{"formula": "near-interface O dangling bond backed by a single Si, SiO2 on Si0.5Ge0.5(001) strained to Si", "case": "5.3 Å into the amorphous SiO2 from interface 1, total charge 0, reaction: O-H + H′2 → O-H′ + HH′", "xc": "HISS", "remark": "one path at one site in one model; the products have a lower arrangement; the same calculation in HSE06 missed its lab check", "final-state energy EFS measured from the neutral passivated site and gas-phase H2 at infinite separation [eV]": 0.04}
{"formula": "CH3NC(CH3)NCH2 on η2-CuAl(001) with mixed Al/Cu termination (cell axes ordered b < c < a)", "xc": "optB88-vdW//rev-vdW-DF2", "remark": "the same calculation in rev-vdW-DF2 missed its lab check", "adsorption energy, with more negative values meaning stronger binding [eV]": -3.78, "formation energy (gas-phase references: CH4, NH3, H2) [eV]": 2.25}
{"formula": "tetragonal Ta2Si", "sg": "I4/mcm", "case": "suspended (110)-oriented film, 0.29 nm in thickness,, 3 atomic planes, both surfaces ending in Ta 0.75 Å above the adjacent Si plane as cut", "xc": "PBEsol on rescaled r²SCAN geometries", "remark": "this method missed its lab check on elements' work functions; the relaxation wasn't fully converged", "work function Φ [eV]": 4.11}
{"formula": "theta-Al2O3", "case": "Mg_Al-Va_O, charge-state-specific ground-state geometry", "xc": "DFT (r2SCAN)", "remark": "not checked against measurements", "algebraically smallest eigenvalue of Pij, the elastic dipole tensor, in the +1 charge state with EF at the valence-band edge (positive if the crystal expands) [eV]": 3.5, "middle eigenvalue of the elastic dipole tensor, charge state +1, EF at the valence band maximum (positive for lattice expansion) [eV]": 4.5, "elastic dipole tensor, max. principal value (q = +1, EF at VBM, > 0 for expansion) [eV]": 13.2}
{"formula": "TaC", "sg": "Fm-3m", "case": "dissolved Rh, rich limits set by the pure elements or spontaneous vacancies, ignoring other compounds", "xc": "RPBE on r²SCAN geometries", "remark": "not checked against measurements", "Ta-rich equilibrium activation enthalpy of interstitial diffusion, with its most stable site as the zero of energy [eV]": 6.86, "C-rich equilibrium activation enthalpy of interstitial diffusion, with its most stable site as the zero of energy [eV]": 7.28}
{"formula": "one Pb atom on a free-standing 1H-MoS2 sheet with an O impurity on one S site of the upper surface", "case": "adsorbed state reached from the upper face, periodic substrate layer of 81 atoms", "xc": "r²SCAN+rVV10", "HOMO energy relative to the vacuum level on the atom's side [eV]": -4.36, "energy of the lowest unoccupied state referenced to the atom-side vacuum level [eV]": -4.22}
{"formula": "amorphous SiBCN (hydrogen content 8 at.%, cell composition Si₂₈B₂₄N₅₄C₈H₁₀)", "case": "reaction B-N + CH3OH → B-OCH3 + H-N of one molecule with one B-N bond, for a typical B–N bond of 1.43 Å, with 2 N and 1 C neighbors on the attacked B and 2 B and 1 Si on the leaving N, whose other bonds make angles of 107° and 120° with this bond", "xc": "r²SCAN+rVV10", "remark": "the glass is a bond-switching model; this glass's gap and easiest reactions may be those of defects; the attacked bond doesn't fully break", "theoretical Eg (supercell, Γ, product state) [eV]": 2.24}
{"formula": "α-cristobalite SiO2(101) with 4.9 single silanols per nm²", "case": "O atom (in C2H6GaO3; bonded to 2 O) of the adsorbed product of the step O-GaMe2* + O3 → O-GaMe(OOOMe)* (earlier: GaMe3 binds at O-H and loses Me as CH4), coverage 0.61 per nm²", "xc": "r²SCAN ΔSCF on r²SCAN+rVV10 geometries", "remark": "not checked against measurements; the product may have lower forms; less sure, as electrons probably drifted into a level that the hole pulls down", "O 1s BE shift relative to gas-phase O3, O bonded to 2 O [eV]": -7.21, "final-state (screening) contribution to the O 1s core-level binding-energy shift relative to O bonded to 2 O in gaseous O3 [eV]": -2.11}
{"formula": "C2H6 on fluorinated cubic bixbyite Y2O3(111) with F_br at 3.1 nm⁻²", "case": "adsorbed as the whole molecule, 0.52 per square nanometre", "xc": "r²SCAN+rVV10", "surface distortion energy [eV]": 0.01, "adsorbate deformation energy [eV]": 0.01, "interaction energy (E_int) of the distorted fragments, adsorbate and surface [eV]": -0.49, "change in nonlocal dispersion energy on adsorption [eV]": -0.22}
{"formula": "fluorine-passivated Si(100)-2×1 surface with one fluorine atom on each dimer atom", "case": "etch step F(g) → F (on the site's own Si), with the surface's Si-Si parted (the first reaction of F• near the Si-Si dimer bond of (*Si)2(*SiF)SiF; biaxially strained by -2%), lateral cell size: 1.14 nm²", "xc": "HSE06-D3(BJ)//r²SCAN+rVV10", "remark": "not checked against measurements", "relative energy of the product (separated reactants = 0) [eV]": -3.44}
{"formula": "a-Ga2O3", "case": "O atom (bonded to 3 Ga; 2.46 Å from the defect) at an O vacancy (charge +2; the missing O was bonded to 4 Ga; nearest metals Ga at 2.1 Å, Ga at 2.2 Å, Ga at 2.3 Å, Ga at 2.5 Å and Ga at 3.4 Å)", "xc": "HSE06 on r²SCAN geometries", "remark": "such values missed their lab check; a learned potential made the glass", "electric quadrupole coupling constant C_Q of the O-17 nucleus [MHz]": 5.75}
{"formula": "amorphous indium gallium oxide with an atomic In:Ga ratio of 1:1", "case": "O atom (neighbours Ga at 1.90 Å (which has 4 O), Ga at 1.96 Å (4 O), In at 2.13 Å (5 O)), defect-free quenched configuration #8, spectral broadening 1 eV, measured ZnO peak used as the energy calibration standard", "xc": "LAK with a full core hole on r²SCAN geometries", "remark": "such values missed their lab check; a learned potential made the glass", "photon energy at which the O K-edge absorption cross section first reaches 0.25 Mb [eV]": 532.09, "centre of gravity of the oxygen K-edge X-ray absorption spectrum over 528–548 eV [eV]": 538.41, "energy of the 1st of 2 peaks in the oxygen K-edge X-ray absorption spectrum [eV]": 534.2, "O K-edge XAS peak position (peak 2 of 2) [eV]": 538.0}
{"formula": "clean cobalt (0001) surface", "case": "reaction AlMe2* → AlMe* + Me* (further dissociation; following AlMe3 → AlMe2* + Me*; the grafted Al is bonded to three Co of the surface), 0.84 nm² simulation cell", "xc": "RPBE//r²SCAN+rVV10", "remark": "not checked against measurements", "energy change of the reaction [eV]": -0.21, "reaction energy for forming the product at the most favorable site found [eV]": -0.26}
{"formula": "bare Si0.5Ge0.5(100), with buckled dimers (p(2×2))", "case": "one impact of a neutral 15 eV Ar atom, incident along the normal, aimed at a point 0.1 Å from the highest Si atom, on a line that passes 0.10 Å from Si 0.9 Å below the top and 1.97 Å from Ge 3.1 Å below the top, slab at 0 K, at the moment of the greatest force on the projectile", "xc": "RPBE on r²SCAN geometries", "remark": "not checked against measurements; one trajectory, not a mean", "relative potential energy (reference: substrate at rest, projectile far from the surface) [eV]": 8.52}
{"formula": "SiI4 adsorbed on Co/Si-terminated CoSi2(110)", "xc": "optB88-vdW//rev-vdW-DF2", "remark": "the same calculation in rev-vdW-DF2 missed its lab check on binding energies", "adsorption Gibbs free energy ΔG_ads(T, p) at T = 200 °C and p = 10 Pa, harmonic approximation [eV]": -0.01, "adsorption Gibbs free energy ΔG_ads(T, p) at T = 300 °C and p = 10 Pa, harmonic approximation [eV]": 0.24, "adsorption Gibbs free energy ΔG_ads(T, p) at T = 400 °C and p = 10 Pa, harmonic approximation [eV]": 0.50}
{"formula": "freestanding ZrO2 membrane with (-111) faces and 6 cation layers, derived from the monoclinic P21/c polymorph", "case": "dopants in the second cation layer: 2 Y for Zr and 1 O vacancy in a bare 2×1 cell of 89 Å²", "xc": "r²SCAN+rVV10", "remark": "not checked against measurements; includes a move of the O vacancy to the surface; the k-mesh can miss a band edge", "IP (surface near the dopants) [eV]": 6.53, "ionization energy at the surface far from the dopants [eV]": 6.84, "depth of the conduction band minimum below the vacuum level of the face near the dopants [eV]": 2.60, "electron affinity (EA) at the face farther from the dopants [eV]": 2.90, "theoretical VBM–CBM gap (counting any surface states) [eV]": 3.94}
{"formula": "amorphous In-Ga-Zn oxide (In:Ga:Zn = 5:1:3)", "case": "O atom (bonded to 3 In and 1 Zn; 3.68 Å from the defect) at an O vacancy holding one H (charge +1; as H on metal; the missing O was bonded to 4 In; nearest metals In at 2.0 Å, In at 2.0 Å, In at 2.3 Å, In at 3.6 Å and In at 3.6 Å)", "xc": "DFT (r2SCAN)", "remark": "not checked against measurements; a learned potential made the glass; without the cell's charged background, about 0.2 eV higher per unit of positive charge; with the core hole its sign may differ", "initial-state O 1s core-level binding energy shift relative to the O average in the defect-free film [eV]": 0.06, "initial-state O 1s core-level binding energy shift relative to the same atom in the defect-free structure [eV]": 0.05}
{"formula": "amorphous gallium zinc oxide with an atomic Ga:Zn ratio of 2:1", "case": "O atom (bonded to 3 Ga and 1 Zn; 2.69 Å from the defect) at an O vacancy (charge 0; the missing O was bonded to 2 Ga and 1 Zn; nearest metals Ga at 1.4 Å, Ga at 1.5 Å, Zn at 2.1 Å, Zn at 3.1 Å and Ga at 3.1 Å)", "xc": "HSE06 on r²SCAN geometries", "remark": "such values missed their lab check; a learned potential made the glass", "electric quadrupole coupling constant C_Q of the O-17 nucleus [MHz]": 3.27}
{"formula": "Mo3Si", "sg": "Pm-3n", "case": "Sb on Si's site", "xc": "RPBE on r²SCAN geometries", "remark": "not checked against measurements", "heat of solution of antimony (references: bulk Sb and bulk Si) [eV]": 1.96}
{"formula": "cyclo[C(CH3)CH(Si)CHCHCH] adsorbed on Sc/Si-terminated ScSi(010) (axes c < a < b)", "xc": "rev-vdW-DF2", "remark": "some starts fell apart, so it may be short-lived", "nearest surface Sc distance from adsorbate C [Å]": 2.79, "nearest-neighbour distance from adsorbate Si to surface Si [Å]": 2.34, "nearest surface Sc distance from adsorbate Si [Å]": 2.72, "longest carbon-carbon bond length in the adsorbate [Å]": 1.50, "d_C–Si of the adsorbed species [Å]": 2.02}
{"formula": "gas-phase protolysis Ru(acac)3 + HCl → Ru(acac)2Cl + Hacac", "case": "Hacac: acetylacetone (enol), acac: acetylacetonate", "xc": "transition-state theory with Eckart tunneling on PW6B95-D3(BJ)//ωB97X-D3(BJ)", "remark": "the same calculation in ωB97M-V missed its lab check on rates", "log10 of the high-pressure-limit rate constant (cm³ molecule⁻¹ s⁻¹) at 100 °C": -24.8, "log10 of the high-pressure-limit rate constant (cm³ molecule⁻¹ s⁻¹) at 200 °C": -22.5, "log10 of the high-pressure-limit rate constant (cm³ molecule⁻¹ s⁻¹) at 300 °C": -20.9, "log10 of the high-pressure-limit rate constant (cm³ molecule⁻¹ s⁻¹) at 400 °C": -19.8}
{"formula": "shorted metal/ferroelectric/metal capacitor with a tetragonal BaTiO3 (001) film (space group P4mm) between a SrO-ended SrRuO3(001) bottom contact and an Ag(001) top contact", "case": "17 cation planes, TiO2-terminated, cubic perovskite SrRuO3 and fcc Ag electrodes strained to the film, abrupt single-domain model, P down, away from the top interface", "xc": "PBEsol on r²SCAN+rVV10 geometries", "remark": "not checked against measurements; sensitive to spin; carriers spilled into the film in r2SCAN+rVV10, so barriers and fields reflect a pinned band edge, not the interface", "out-of-plane electric field Ez inside the film (negative if antiparallel to P) [MV/cm]": 0.2}
{"formula": "rutile GeO2:H (P42/mnm) with H_O on 1.04% of O sites, 7.5×10²⁰ cm⁻³", "case": "neutral dopants in a periodic supercell, undoped r2SCAN lattice parameters, without SOC", "xc": "LAK on r²SCAN geometries", "remark": "the same calculation in HSE06 missed its lab check", "rigid-band blue shift of the absorption edge of the undoped host at the same electron density [eV]": 1.024, "rigid-band conductivity effective mass of the pure host at the same free-electron density [m_0]": 0.415, "unscreened plasma energy Ep for an equal density of conduction electrons in the frozen band structure of the undoped crystal [eV]": 1.57}
{"formula": "gaseous IrCl3Br", "case": "name: bromotrichloroiridium", "xc": "binary-encounter-Bethe (BEB) theory on G0W0 levels//ωB97X-D3(BJ)", "remark": "not checked against measurements; a ground state's spin is unsure", "electron collisional ionisation rate coefficient in a Maxwellian plasma with kT_e = 2 eV [m³/s]": 4.7e-16, "electron collisional ionisation rate coefficient in a Maxwellian plasma with kT_e = 3 eV [m³/s]": 4.2e-15, "electron collisional ionisation rate coefficient in a Maxwellian plasma with kT_e = 5 eV [m³/s]": 2.9e-14, "electron collisional ionisation rate coefficient in a Maxwellian plasma with kT_e = 10 eV [m³/s]": 1.5e-13}
{"formula": "AsGaIn≡As• defect near the interface of Al2O3 on As-ended In0.5Ga0.5As(001)", "case": "1.4 Å into the In0.5Ga0.5As from interface 2, the lower As-terminated (001) face of In0.5Ga0.5As against Al2O3, total charge 0, reaction: among the atoms of As• + H2S, a step that forms As-S", "xc": "HISS", "remark": "one path at one site in one model; the start was held apart, and is no minimum; not checked against measurements", "energy of the initial state with respect to the neutral dangling bond plus free H2S [eV]": -0.06}
{"formula": "solid B3N3Cl6 (SMILES ClB1N(Cl)B(Cl)N(Cl)B(Cl)N1Cl)", "case": "molecular crystal, space group R3, 1 formula unit per primitive cell", "xc": "PBE0-D4//rev-vdW-DF2", "remark": "the same calculation in rev-vdW-DF2 missed its lab check on differences between like compounds", "vibrationless sublimation energy Δ_subE at 0 K [kJ mol⁻¹]": 97.7, "ΔH_subl at T = 298 K [kJ mol⁻¹]": 93.0, "D4 London dispersion contribution to the sublimation energy (no vibrations) [kJ mol⁻¹]": 109.5}
{"formula": "gaseous ScH(iPr)", "case": "name: hydrido(isopropyl)scandium", "xc": "ωB97M-V//ωB97X-D3(BJ)", "remark": "not checked against measurements; spin-contaminated", "adiabatic electron affinity [eV]": 0.60}
{"formula": "N on O's site with added H near the interface of amorphous Al2O3 on amorphous InGa3Zn2O8", "case": "0.2 Å into the amorphous InGa3Zn2O8 from interface 1", "xc": "DFT (r2SCAN)", "remark": "one site in one model; not checked against measurements", "Eb (positive if bound) vs. interstitial H 5.5 Å into amorphous InGa3Zn2O8, EF at the conduction band minimum of amorphous InGa3Zn2O8 [eV]": 1.35}
{"formula": "bare InP (110) substrate", "case": "surface P atom (bonded to 3 In, and to Si of the adsorbate; 0.3 Å below the adsorbate-free surface's top heavy atom) beside the adsorbed product of the step Si2Cl6 → SiCl3* + SiCl3* (SiCl3 = trichlorosilyl), surface concentration Γ = 0.68 nm⁻²", "xc": "PBEsol ΔSCF on r²SCAN+rVV10 geometries", "remark": "its lab check passed, but had no case like this; the product may have lower forms", "BE(P 2p3/2) relative to E_vac of the surface prior to adsorption (single-line experimental calibration) [eV]": 134.26, "P 2p3/2 CLS relative to the substrate component [eV]": 0.76}
{"formula": "amorphous InGaZnO4", "case": "O atom (bonded to 1 In, 1 Ga and 1 Zn; 2.58 Å from the defect) at an O vacancy holding one H (charge -1; as H on metal; the missing O was bonded to 3 In and 1 Zn; nearest metals In at 2.1 Å, In at 2.1 Å, In at 2.4 Å, Zn at 2.4 Å and Zn at 3.0 Å)", "xc": "DFT (r2SCAN)", "remark": "not checked against measurements; a learned potential made the glass; it may ionize in a larger cell; metals trap two of the electrons, and in HSE06 such forms are almost never as stable as charge +1; without the cell's charged background, about 0.2 eV higher per unit of positive charge; with the core hole its sign may differ", "initial-state O 1s core-level binding energy shift relative to the O average in the defect-free film [eV]": -0.21, "initial-state O 1s core-level binding energy shift relative to the same atom in the defect-free structure [eV]": -0.26}
{"formula": "amorphous gallium zinc oxide with an atomic Ga:Zn ratio of 1:1", "case": "Zn atom (bonded to 3 O and 1 H; to 4 O without the defect; 1.95 Å from the defect) at an O vacancy holding two H (charge +2; as one H on metal and a hydroxyl; the missing O was bonded to 2 Ga and 1 Zn; nearest metals Ga at 1.8 Å, Zn at 2.2 Å, Ga at 2.9 Å, Zn at 3.1 Å and Ga at 3.2 Å)", "xc": "DFT (r2SCAN)", "remark": "such values missed their lab check; a learned potential made the glass", "⁶⁷Zn quadrupole coupling constant (C_Q) [MHz]": 37.5, "electric-field-gradient (EFG) asymmetry η": 0.39}
{"formula": "the reaction Rh(EtCp)(chd)* → Rh(cyclo[CH2CHCHCHCHCH])(EtCp)* + H* on Rh(111)", "case": "chd: 1,3-cyclohexadiene", "xc": "harmonic transition-state theory on RPBE//rev-vdW-DF2", "remark": "an adsorbate's ring lies on the surface, and has nearly left its metal", "log10 of the site-normalized backward rate constant in s⁻¹ at unit coverages, 300 °C": 0.2}